B1 potassium fluoride (001) surface, 10.6-Å-thick slab; GGA-PBE (remark: doubtful: it includes the strain energy of another functional's geometry); surface energy 0.2 J m⁻²
ordered Mg0.25Cd0.25Zn0.5S (11-20) surface [P3m1], 7.8-Å-thick slab; GGA-PBEsol; surface energy 0.5 J m⁻²
Sc2PtLi [Fm-3m], (110) surface, 4.7 Å film; GGA-PBE; surface energy 1.1 J m⁻²
Nb2V2CN3 [Cm], (010) surface, 7.6 Å film; GGA-PBE; surface energy 2.2 J m⁻²
ordered In0.5Ga0.5As0.5Sb0.5 (11-20) surface [P3m1], 6.6-Å-thick slab; PBE+D3 (remark: doubtful: it includes the strain energy of another functional's geometry); surface energy 0.4 J m⁻²
mohite (dicopper tin trisulfide), (010) surface plane, 11.6-Å-thick slab; PW91 (remark: doubtful: it includes the strain energy of another functional's geometry); surface energy 0.5 J m⁻²
B2 nickel monoaluminide (110) surface, 4.0-Å-thick slab; EAM (force field) (remark: doubtful: this method may have relaxed the cell to another structure than the given one); surface energy 1.2 J m⁻²
PdSeS (010) surface [Pca21], 5.7-Å-thick slab; r²SCAN (remark: doubtful: it includes the strain energy of another functional's geometry); surface energy 0.4 J m⁻²
W2Nb (100) surface [I4/mmm], 8.0-Å-thick slab; PET-MAD-S 1.6 (machine-learned potential); surface energy 3.6 J m⁻²
YCu [Pm-3m], (110) surface, 9.7 Å film; r²SCAN (remark: doubtful: it includes the strain energy of another functional's geometry); surface energy 1.1 J m⁻²
TiHfCSi (010) surface [Pmc21], 14.4-Å-thick slab; PET-MAD-S 1.6 (machine-learned potential); surface energy 2.1 J m⁻²
ordered In0.5Al0.5P0.5As0.5 (11-20) surface [P3m1], 4.1-Å-thick slab; PET-OMat-S (machine-learned potential); surface energy 0.4 J m⁻²
epsilon-tantalum nitride (10-10) surface [P-62m], 6.0-Å-thick slab; r²SCAN (remark: doubtful: it includes the strain energy of another functional's geometry); surface energy 3.5 J m⁻²
MoPt [Pmma], (100) surface, 6.7 Å film; PET-MAD-S 1.6 (machine-learned potential); surface energy 2.6 J m⁻²
HfSi [P63/mmc], (10-10) surface, 12.9 Å film; GGA-PBE; surface energy 1.3 J m⁻²
MgZnO2 [P4/mmm], (110) surface, 8.5 Å film; CHGNet 0.3.0 (machine-learned potential); surface energy 0.6 J m⁻²
ordered In0.6Ga0.4P0.8As0.2 (11-20) surface [R3m], 6.2-Å-thick slab; SevenNet-l3i5 (machine-learned potential); surface energy 0.6 J m⁻²
GeSi2N4 (010) surface [P21/m], 7.4-Å-thick slab; GGA-PBE (remark: doubtful: it includes the strain energy of another functional's geometry); surface energy 2.4 J m⁻²
niobium arsenide (110) surface [I41md], 8.5-Å-thick slab; PET-MAD-S 1.6+D3(BJ) (machine-learned potential); surface energy 2.4 J m⁻²
Al5Cu3Ir (010) surface [Imm2], 19.5-Å-thick slab; PET-OMat-S (machine-learned potential); surface energy 1.1 J m⁻²
L12-ordered PtFe3 (111) surface, 4.2-Å-thick slab; GGA-PBEsol; surface energy 2.3 J m⁻²
HfO2 [Pca21], (100) surface, 10.4 Å film; PW91 (remark: doubtful: it includes the strain energy of another functional's geometry); surface energy 1.2 J m⁻²
MnCdTe2 (11-20) surface [P3m1], 6.8-Å-thick slab; GGA-PBE (remark: not the ground state; doubtful: it includes the strain energy of another functional's geometry); surface energy 0.3 J m⁻²
ReMoS2Te2 (110) surface [Imm2], 5.0-Å-thick slab; GGA-PBE (remark: doubtful: it includes the strain energy of another functional's geometry); surface energy 0.5 J m⁻²
NiTiGeSi (100) surface [Pmn21], 7.7-Å-thick slab; BLYP (remark: doubtful: it includes the strain energy of another functional's geometry); surface energy 0.7 J m⁻²
chalcopyrite MgSiN2 [I-42d], (110) surface, 4.9 Å film; GGA-PBEsol; surface energy 2.2 J m⁻²
Sb2BiBrI2 (100) surface [P21], 8.7-Å-thick slab; PET-MAD-S 1.6+D3(BJ) (machine-learned potential) (remark: doubtful); surface energy 0.2 J m⁻²
titanium dioxide(B), (001) surface plane, 12.5-Å-thick slab; GGA-PBEsol; surface energy 0.6 J m⁻²; vs expt.: TiO2 (rutile, P42/mnm): mean surface energy 2.2 J/m² (surface enthalpy)
L21 AlAu2Mn (110) surface, 6.8-Å-thick slab; LDA (VWN) (remark: doubtful: it includes the strain energy of another functional's geometry); surface energy 1.4 J m⁻²
ordered Ta0.5Nb0.5N (11-20) surface [P-6m2], 4.4-Å-thick slab; GGA-PBE; surface energy 3.0 J m⁻²
IrRh2Sn [I4/mmm], (100) surface, 4.0 Å film; PET-MAD-S 1.6 (machine-learned potential); surface energy 1.7 J m⁻²
Si3CGe2 (11-20) surface [P3m1], 3.6-Å-thick slab; PET-MAD-S 1.6 (machine-learned potential); surface energy 0.6 J m⁻²